Computed values

| compound | space group | case | method | average DOS within approximately ±0.2 eV of the Fermi level [states/eV per atom] |
|---|---|---|---|---|
| MgZrZn | P4/nmm | - | DFT-r2SCAN | 0.523 |
| PdRh2Zn3 | P4/mmm | at a pressure of 4 GPa | DFT-PBEsol | 0.402 |